Task: estimate the r2SCAN+rVV10 result for HoO6RhSr3 (R-3c).
Answer: energy of formation -2.91 eV per atom

Q: What does r2SCAN give for CdGa2Se3 (C2/m)?
A: The energy of formation is -0.65 eV per atom.

Q: What does r2SCAN give for W2N (P63/mmc)?
A: The energy of formation is -0.25 eV per atom.
Measurements on W2N (face centred cubic, Fm-3m) find a formation enthalpy of -71 kJ/mol.

Task: estimate the r2SCAN+rVV10 result for Ca2La2MgTi3O12 (P1).
Answer: energy of formation -3.56 eV per atom

Q: What does r2SCAN give for S5SnTb2 (Pbam)?
A: The energy of formation is -1.68 eV per atom.

Q: What does r2SCAN give for NiSc2Si (Amm2)?
A: The energy of formation is -0.68 eV per atom.

Q: What does r2SCAN give for CuIn3Mg4 (P4/mmm)?
A: The energy of formation is -0.11 eV per atom.

Task: estimate the r2SCAN result for ZnInGeAs3 (I-42d) (no spin).
Answer: energy of formation -0.26 eV per atom

Task: estimate the r2SCAN result for FNaO6SrTa2 (Imma).
Answer: energy of formation -3.26 eV per atom

Task: estimate the HSE06 result for spinel MgO4Rh2.
Answer: energy of formation -1.49 eV per atom

Task: estimate the HSE06 result for Ag2SSiTe3Zn (Cm).
Answer: energy of formation -0.32 eV per atom

Task: estimate the r2SCAN+rVV10 result for Ag2SiTe4Zn (I-4).
Answer: energy of formation -0.20 eV per atom

Q: What does r2SCAN give for cobalt metal (P4132)?
A: The energy of formation is 0.05 eV per atom.
Experiment gives Co (β, fcc, Fm-3m) a formation enthalpy of 0.11 kcal/mol (298 K, relative to hexagonal α-Co).

Task: estimate the r2SCAN+D4 result for Nb3Te2 (I4/mmm).
Answer: energy of formation -0.42 eV per atom

Q: What does rev-vdW-DF2 give for tin sesquiselenide (P-3m1)?
A: The energy of formation is -0.39 eV per atom.

Task: estimate the r2SCAN result for CaGa4O8Sr (P21).
Answer: energy of formation -2.44 eV per atom

Q: What does r2SCAN give for neodymium indium oxide (Pnma)?
A: The energy of formation is -2.77 eV per atom.

Q: What does r2SCAN+U give for MnTi4(PO4)6 (R-3)?
A: The energy of formation is -2.80 eV per atom.

Q: What does r2SCAN give for InNb4Ti (Cmmm)?
A: The energy of formation is -0.10 eV per atom.

Task: estimate the r2SCAN result for MnScSi (P-62m).
Answer: energy of formation -0.67 eV per atom

Q: What does r2SCAN give for MnZn5Zr6 (P4/mmm)?
A: The energy of formation is -0.26 eV per atom.

Q: What does vdW-DF-cx give for InSiTe3 (P-31m)?
A: The energy of formation is -0.18 eV per atom.

Q: What does r2SCAN give for BaRh2Ge2 (I4/mmm)?
A: The energy of formation is -0.82 eV per atom.

Q: What does r2SCAN give for B3Pt4 (C2/c)?
A: The energy of formation is -0.18 eV per atom.

Q: What does r2SCANh give for FO7Ta3 (Cmmm)?
A: The energy of formation is -3.11 eV per atom.

Q: What does r2SCAN give for dysprosium gallium garnet (DyGG)?
A: The energy of formation is -2.84 eV per atom.

Q: What does HSE06+D3 give for K2O7Se2 (C2/c)?
A: The energy of formation is -1.19 eV per atom.

Q: What does rev-vdW-DF2 give for BiSbTe3 (R-3m)?
A: The energy of formation is -0.17 eV per atom.

Q: What does B3LYP give for Y2ScN3 (P-3m1)?
A: The energy of formation is -1.91 eV per atom.

Q: What does r2SCAN+rVV10 give for HgPdSr2 (P21/m)?
A: The energy of formation is -0.58 eV per atom.

Task: estimate the r2SCAN+rVV10 result for GeSiTe3 (P21/c).
Answer: energy of formation -0.01 eV per atom

Task: estimate the r2SCAN result for CaZnGa4 (Cmcm).
Answer: energy of formation -0.26 eV per atom